Relaxed structures from a DFT study of B on Si's site at the C core of the Lomer edge dislocation in SiC (F-43m)

They can include metastable forms and reference structures, such as a clean host or a free molecule. Learned potentials proposed many of the starting structures, and made any amorphous part.

The defect in the dipole's cell (BC280Si279, charge -1), relaxed in r2SCAN:
560
Lattice="15.3561 -15.482 -1.5404 15.3562 15.482 1.5401 0 0 12.3218" pbc="T T T"
Si 15.324 -13.814 0
C 16.979 -12.719 0
C 13.93 -12.642 0
Si 15.749 -9.397 0
Si 18.829 -9.441 -0.001
Si 12.737 -9.323 0
Si 9.728 -9.214 0
C 20.429 -8.354 -0.001
C 14.275 -8.266 0
C 17.312 -8.305 0
C 8.187 -8.199 0
C 11.269 -8.211 0
Si 6.649 -5.164 0
Si 9.724 -5.165 0
Si 12.731 -5.075 0
Si 15.726 -4.991 0
Si 18.81 -4.953 -0.001
Si 21.95 -4.878 0.008
Si 25.089 -4.84 0.034
C 8.187 -4.178 0
C 5.18 -4.06 0
C 11.194 -4.06 0
C 14.159 -3.908 0
C 17.205 -3.863 0
C 20.316 -3.802 -0.002
C 26.745 -3.781 0.008
Si 7.04 -1.04 0
Si 9.338 -1.04 0
Si 4.182 -0.676 0
Si 12.196 -0.677 0
Si 1.135 -0.579 0.001
Si 15.248 -0.583 0
Si 18.358 -0.521 0.003
Si 28.745 -0.505 0.004
Si 21.588 -0.421 0.024
Si 25.563 -0.374 0.033
C 23.481 -3.651 0.109
C 15.085 -14.897 1.541
Si 14.08 -11.562 1.541
Si 17.128 -11.629 1.541
C 18.763 -10.559 1.541
C 15.669 -10.486 1.541
C 12.679 -10.375 1.541
Si 8.186 -7.188 1.54
Si 11.27 -7.191 1.54
Si 14.284 -7.199 1.54
Si 17.321 -7.194 1.54
Si 20.429 -7.206 1.54
Si 23.537 -7.201 1.54
C 6.641 -6.179 1.54
C 9.732 -6.179 1.54
C 12.774 -6.121 1.54
C 15.782 -6.084 1.54
C 18.858 -6.079 1.54
C 21.97 -6.046 1.54
Si 8.188 -3.176 1.54
Si 5.254 -3.018 1.54
Si 11.123 -3.018 1.54
Si 14.037 -2.823 1.54
Si 17.089 -2.761 1.54
B 23.225 -2.795 1.54
Si 20.245 -2.68 1.54
Si 26.844 -2.623 1.54
C 6.775 -2.049 1.54
C 9.604 -2.049 1.54
C 3.939 -1.758 1.54
C 12.442 -1.759 1.54
C 15.458 -1.671 1.54
C 18.548 -1.618 1.54
C 21.808 -1.59 1.54
C 28.575 -1.601 1.54
C 25.478 -1.405 1.54
Si 6.239 1.438 1.54
Si 10.14 1.438 1.54
Si 3.055 1.601 1.54
Si 13.326 1.599 1.54
Si 16.418 1.66 1.54
Si 19.445 1.745 1.54
Si 27.665 1.764 1.54
Si 22.263 2.065 1.54
Si 24.842 2.076 1.54
C 8.19 2.412 1.54
C 4.786 2.658 1.54
C 11.594 2.658 1.54
C 14.761 2.758 1.54
C 17.817 2.826 1.54
C 20.707 3.036 1.54
C 26.393 3.049 1.54
C 23.546 3.312 1.54
Si 6.622 5.95 1.54
Si 9.751 5.953 1.541
Si 12.9 6.045 1.54
Si 15.982 6.085 1.54
Si 18.995 6.157 1.54
Si 22.003 6.267 1.54
C 8.185 7.114 1.54
C 11.296 7.135 1.541
C 14.417 7.179 1.541
C 17.456 7.215 1.54
C 20.462 7.27 1.54
Si 18.997 10.408 1.54
Si 12.9 10.545 1.543
Si 15.998 10.495 1.54
C 14.519 11.624 1.541
C 17.57 11.575 1.54
Si 25.089 -4.84 3.047
C 23.481 -3.651 2.971
Si 25.563 -0.374 3.047
Si 15.32 -13.816 3.081
C 16.976 -12.721 3.081
C 13.927 -12.643 3.085
Si 15.748 -9.397 3.082
Si 18.828 -9.441 3.082
Si 12.737 -9.323 3.081
Si 9.728 -9.214 3.08
C 20.428 -8.354 3.082
C 14.275 -8.266 3.081
C 17.312 -8.305 3.081
C 8.186 -8.199 3.081
C 11.268 -8.211 3.081
Si 6.649 -5.164 3.081
Si 9.724 -5.165 3.081
Si 12.731 -5.075 3.081
Si 15.726 -4.991 3.081
Si 18.81 -4.952 3.082
Si 21.95 -4.878 3.072
C 8.187 -4.178 3.081
C 5.18 -4.06 3.081
C 11.194 -4.06 3.081
C 14.158 -3.908 3.081
C 17.205 -3.863 3.081
C 20.316 -3.802 3.082
C 26.745 -3.781 3.072
Si 7.04 -1.04 3.08
Si 9.338 -1.04 3.081
Si 4.182 -0.676 3.08
Si 12.196 -0.677 3.08
Si 1.135 -0.579 3.08
Si 15.248 -0.583 3.08
Si 18.358 -0.521 3.078
Si 28.745 -0.505 3.076
Si 21.588 -0.421 3.056
C 5.903 0.379 3.081
C 10.476 0.378 3.081
C 2.809 0.519 3.081
C 13.574 0.516 3.08
C 16.662 0.574 3.08
C 19.767 0.659 3.073
C 27.361 0.7 3.09
C 22.737 1.044 3.075
C 24.379 1.063 3.078
Si 8.189 3.582 3.081
Si 4.911 3.765 3.081
Si 11.466 3.765 3.081
Si 14.607 3.852 3.08
Si 17.659 3.913 3.08
Si 20.612 4.089 3.079
Si 26.481 4.095 3.08
Si 23.545 4.276 3.079
C 6.598 4.786 3.081
C 9.778 4.787 3.081
C 12.969 4.924 3.081
C 16.067 4.992 3.081
C 19.056 5.102 3.08
C 22.015 5.263 3.08
C 25.074 5.264 3.08
Si 11.289 8.289 3.081
Si 14.402 8.294 3.081
Si 17.443 8.285 3.081
Si 20.459 8.291 3.08
C 9.736 9.447 3.081
C 12.862 9.411 3.081
C 15.944 9.399 3.081
C 18.955 9.361 3.08
Si 14.652 12.732 3.081
Si 17.699 12.661 3.081
C 16.287 13.816 3.081
C 15.071 -14.903 4.62
Si 14.077 -11.563 4.622
Si 17.126 -11.63 4.622
C 18.762 -10.559 4.622
C 15.667 -10.487 4.623
C 12.678 -10.375 4.622
Si 8.186 -7.188 4.621
Si 11.27 -7.191 4.621
Si 14.285 -7.198 4.621
Si 17.323 -7.194 4.622
Si 20.433 -7.201 4.62
Si 23.541 -7.196 4.617
C 6.64 -6.179 4.621
C 9.732 -6.179 4.621
C 12.774 -6.121 4.621
C 15.784 -6.084 4.621
C 18.861 -6.078 4.622
C 21.981 -6.034 4.619
Si 8.187 -3.175 4.621
Si 5.251 -3.017 4.621
Si 11.123 -3.018 4.621
Si 14.038 -2.823 4.621
Si 17.093 -2.76 4.62
Si 20.253 -2.672 4.617
Si 26.824 -2.661 4.61
Si 23.532 -2.532 4.557
C 6.772 -2.049 4.621
C 9.603 -2.049 4.621
C 3.932 -1.758 4.621
C 12.443 -1.759 4.621
C 15.46 -1.671 4.621
C 18.554 -1.615 4.62
C 28.532 -1.607 4.617
C 21.768 -1.49 4.62
C 25.315 -1.479 4.606
Si 6.238 1.438 4.621
Si 10.14 1.438 4.621
Si 3.053 1.601 4.621
Si 13.326 1.599 4.621
Si 16.418 1.66 4.62
Si 19.445 1.745 4.614
Si 27.662 1.764 4.619
Si 22.26 2.066 4.612
Si 24.84 2.074 4.614
C 8.189 2.412 4.621
C 4.785 2.658 4.621
C 11.594 2.657 4.621
C 14.761 2.758 4.621
C 17.817 2.825 4.619
C 20.705 3.037 4.618
C 26.39 3.048 4.622
C 23.545 3.31 4.618
Si 6.622 5.95 4.621
Si 9.751 5.953 4.621
Si 12.9 6.045 4.621
Si 15.982 6.085 4.62
Si 18.995 6.157 4.62
Si 22.003 6.267 4.62
C 8.185 7.114 4.621
C 11.296 7.135 4.62
C 14.417 7.179 4.621
C 17.456 7.215 4.621
C 20.462 7.27 4.621
Si 18.997 10.408 4.621
Si 12.9 10.545 4.618
Si 15.998 10.495 4.621
C 14.519 11.624 4.62
C 17.57 11.575 4.621
C 23.541 -3.687 6.137
C 9.73 9.468 6.147
Si 15.314 -13.82 6.161
C 13.918 -12.651 6.161
C 16.972 -12.723 6.161
Si 15.749 -9.396 6.161
Si 18.83 -9.44 6.161
Si 12.737 -9.322 6.161
Si 9.727 -9.215 6.161
C 20.432 -8.35 6.161
C 14.275 -8.265 6.161
C 17.313 -8.304 6.162
C 8.186 -8.2 6.161
C 11.268 -8.211 6.161
Si 6.649 -5.164 6.161
Si 9.724 -5.164 6.161
Si 12.733 -5.074 6.161
Si 15.73 -4.99 6.161
Si 18.82 -4.949 6.161
Si 21.968 -4.874 6.155
Si 25.116 -4.869 6.152
C 8.187 -4.178 6.161
C 5.179 -4.06 6.161
C 11.195 -4.06 6.161
C 14.161 -3.908 6.161
C 17.211 -3.862 6.161
C 20.335 -3.792 6.161
C 26.748 -3.786 6.158
Si 7.038 -1.04 6.161
Si 9.337 -1.039 6.161
Si 4.178 -0.677 6.161
Si 12.196 -0.677 6.161
Si 1.125 -0.581 6.16
Si 15.248 -0.584 6.161
Si 18.355 -0.519 6.16
Si 28.731 -0.515 6.158
Si 21.553 -0.375 6.157
Si 25.533 -0.374 6.15
C 5.9 0.378 6.161
C 10.476 0.378 6.161
C 2.802 0.517 6.161
C 13.574 0.516 6.161
C 16.662 0.575 6.161
C 19.761 0.667 6.16
C 27.33 0.675 6.16
C 22.727 1.06 6.16
C 24.364 1.064 6.16
Si 8.189 3.582 6.161
Si 4.91 3.764 6.162
Si 11.466 3.765 6.161
Si 14.606 3.852 6.161
Si 17.659 3.913 6.16
Si 20.611 4.089 6.159
Si 26.479 4.095 6.161
Si 23.544 4.275 6.159
C 6.598 4.786 6.162
C 9.778 4.788 6.161
C 12.969 4.925 6.161
C 16.067 4.991 6.161
C 19.056 5.102 6.16
C 22.014 5.262 6.16
C 25.072 5.264 6.161
Si 11.287 8.295 6.154
Si 14.402 8.293 6.16
Si 17.444 8.284 6.161
Si 20.459 8.291 6.161
C 12.863 9.412 6.159
C 15.944 9.399 6.161
C 18.955 9.361 6.161
Si 14.633 12.727 6.158
Si 17.691 12.661 6.16
C 16.271 13.814 6.16
C 15.071 -14.903 7.702
Si 14.077 -11.563 7.7
Si 17.126 -11.629 7.701
C 18.763 -10.558 7.701
C 15.667 -10.487 7.7
C 12.678 -10.375 7.7
Si 8.186 -7.188 7.701
Si 11.27 -7.191 7.701
Si 14.286 -7.198 7.701
Si 17.325 -7.192 7.701
Si 20.437 -7.199 7.701
Si 23.544 -7.198 7.701
C 6.64 -6.179 7.701
C 9.733 -6.179 7.701
C 12.775 -6.12 7.701
C 15.785 -6.083 7.701
C 18.865 -6.075 7.701
C 21.988 -6.03 7.701
Si 8.187 -3.175 7.701
Si 5.25 -3.017 7.701
Si 11.123 -3.018 7.701
Si 14.039 -2.823 7.701
Si 17.095 -2.76 7.701
Si 20.256 -2.669 7.701
Si 26.829 -2.666 7.701
Si 23.545 -2.539 7.701
C 6.771 -2.049 7.701
C 9.603 -2.049 7.701
C 3.931 -1.758 7.701
C 12.443 -1.759 7.701
C 15.461 -1.671 7.701
C 18.556 -1.614 7.701
C 28.529 -1.61 7.701
C 21.769 -1.485 7.701
C 25.315 -1.481 7.701
Si 6.236 1.437 7.701
Si 10.139 1.438 7.701
Si 3.049 1.599 7.702
Si 13.326 1.599 7.701
Si 16.417 1.66 7.701
Si 19.44 1.751 7.701
Si 27.649 1.754 7.701
Si 22.257 2.075 7.701
Si 24.835 2.076 7.701
C 8.19 2.412 7.701
C 4.783 2.658 7.702
C 11.593 2.658 7.702
C 14.76 2.758 7.701
C 17.815 2.826 7.701
C 20.702 3.04 7.701
C 26.387 3.046 7.701
C 23.544 3.314 7.701
Si 6.624 5.952 7.701
Si 9.752 5.954 7.7
Si 12.899 6.047 7.7
Si 15.983 6.085 7.701
Si 18.995 6.156 7.701
Si 22.003 6.266 7.701
C 8.187 7.118 7.7
C 11.295 7.139 7.699
C 14.417 7.179 7.701
C 17.456 7.214 7.701
C 20.462 7.269 7.701
Si 18.996 10.409 7.701
Si 12.907 10.54 7.699
Si 15.998 10.494 7.701
C 14.518 11.624 7.7
C 17.568 11.575 7.701
Si 15.32 -13.816 9.241
C 16.976 -12.721 9.24
C 13.927 -12.643 9.237
Si 15.749 -9.397 9.24
Si 18.83 -9.44 9.241
Si 12.737 -9.323 9.241
Si 9.728 -9.214 9.242
C 20.432 -8.35 9.241
C 14.276 -8.266 9.241
C 17.313 -8.304 9.24
C 8.187 -8.199 9.241
C 11.269 -8.211 9.241
Si 6.649 -5.164 9.241
Si 9.725 -5.164 9.241
Si 12.733 -5.074 9.241
Si 15.73 -4.99 9.241
Si 18.82 -4.949 9.242
Si 21.968 -4.875 9.247
C 8.187 -4.178 9.241
C 5.179 -4.06 9.242
C 11.195 -4.06 9.241
C 14.161 -3.908 9.241
C 17.211 -3.862 9.241
C 20.335 -3.792 9.242
C 26.748 -3.786 9.244
Si 7.038 -1.04 9.241
Si 9.337 -1.039 9.242
Si 4.178 -0.677 9.242
Si 12.196 -0.677 9.242
Si 1.125 -0.581 9.242
Si 15.248 -0.584 9.242
Si 18.355 -0.519 9.243
Si 28.731 -0.515 9.244
Si 21.553 -0.375 9.246
C 5.9 0.378 9.242
C 10.476 0.378 9.242
C 2.802 0.517 9.242
C 13.574 0.516 9.241
C 16.662 0.575 9.242
C 19.761 0.667 9.243
C 27.33 0.675 9.243
C 22.727 1.06 9.242
C 24.364 1.064 9.243
Si 8.189 3.583 9.241
Si 4.911 3.765 9.241
Si 11.466 3.766 9.242
Si 14.606 3.853 9.242
Si 17.658 3.913 9.243
Si 20.611 4.089 9.244
Si 26.479 4.095 9.242
Si 23.544 4.275 9.244
C 6.599 4.787 9.241
C 9.778 4.789 9.242
C 12.968 4.927 9.242
C 16.067 4.992 9.242
C 19.056 5.102 9.242
C 22.014 5.261 9.242
C 25.072 5.264 9.242
Si 11.292 8.289 9.241
Si 14.404 8.293 9.242
Si 17.444 8.284 9.241
Si 20.459 8.291 9.241
C 12.864 9.412 9.242
C 15.944 9.4 9.241
C 18.955 9.361 9.241
C 9.74 9.456 9.242
Si 14.633 12.725 9.241
Si 17.69 12.661 9.241
C 16.269 13.813 9.241
Si 25.116 -4.869 9.25
C 23.541 -3.687 9.265
Si 25.533 -0.374 9.252
C 15.085 -14.897 10.781
Si 14.08 -11.562 10.781
Si 17.128 -11.629 10.781
C 18.763 -10.558 10.781
C 15.669 -10.486 10.781
C 12.679 -10.375 10.781
Si 8.187 -7.188 10.782
Si 11.27 -7.191 10.782
Si 14.285 -7.199 10.781
Si 17.323 -7.194 10.781
Si 20.433 -7.202 10.782
Si 23.541 -7.196 10.785
C 6.641 -6.179 10.782
C 9.733 -6.179 10.782
C 12.775 -6.121 10.781
C 15.784 -6.084 10.781
C 18.861 -6.078 10.78
C 21.981 -6.034 10.784
Si 8.187 -3.175 10.782
Si 5.251 -3.017 10.782
Si 11.123 -3.018 10.782
Si 14.038 -2.823 10.782
Si 17.093 -2.76 10.782
Si 20.253 -2.672 10.785
Si 26.824 -2.662 10.793
Si 23.532 -2.532 10.845
C 6.772 -2.049 10.782
C 9.603 -2.049 10.782
C 3.932 -1.758 10.782
C 12.443 -1.759 10.782
C 15.46 -1.671 10.782
C 18.554 -1.615 10.782
C 28.531 -1.607 10.785
C 21.768 -1.49 10.783
C 25.315 -1.479 10.796
Si 6.238 1.438 10.781
Si 10.139 1.438 10.782
Si 3.053 1.601 10.782
Si 13.326 1.599 10.782
Si 16.418 1.66 10.783
Si 19.445 1.745 10.788
Si 27.662 1.764 10.783
Si 22.26 2.066 10.79
Si 24.84 2.074 10.788
C 8.19 2.412 10.781
C 4.785 2.658 10.781
C 11.594 2.658 10.782
C 14.76 2.758 10.782
C 17.817 2.825 10.783
C 20.705 3.037 10.784
C 26.39 3.048 10.78
C 23.545 3.31 10.784
Si 6.624 5.952 10.782
Si 9.752 5.954 10.783
Si 12.899 6.047 10.783
Si 15.982 6.085 10.782
Si 18.995 6.157 10.782
Si 22.003 6.267 10.782
C 8.187 7.118 10.783
C 11.295 7.14 10.785
C 14.417 7.18 10.782
C 17.456 7.215 10.782
C 20.462 7.27 10.782
Si 18.996 10.409 10.782
Si 12.907 10.54 10.784
Si 15.998 10.494 10.782
C 14.517 11.624 10.782
C 17.568 11.575 10.782
C 5.903 0.379 12.322
C 10.476 0.378 12.322
C 2.809 0.519 12.322
C 13.574 0.516 12.322
C 16.662 0.574 12.322
C 19.767 0.659 12.329
C 27.361 0.7 12.312
C 22.737 1.043 12.327
C 24.379 1.063 12.324
Si 8.189 3.582 12.322
Si 4.911 3.765 12.321
Si 11.466 3.765 12.322
Si 14.606 3.852 12.322
Si 17.659 3.913 12.323
Si 20.612 4.089 12.324
Si 26.481 4.095 12.322
Si 23.545 4.276 12.323
C 6.598 4.786 12.321
C 9.778 4.788 12.322
C 12.969 4.925 12.322
C 16.067 4.992 12.322
C 19.056 5.102 12.322
C 22.015 5.262 12.322
C 25.074 5.264 12.322
Si 11.287 8.295 12.329
Si 14.402 8.294 12.323
Si 17.443 8.284 12.322
Si 20.459 8.291 12.322
C 12.862 9.412 12.324
C 15.944 9.399 12.322
C 18.955 9.361 12.322
C 9.73 9.468 12.336
Si 14.633 12.727 12.325
Si 17.691 12.661 12.322
C 16.271 13.814 12.323
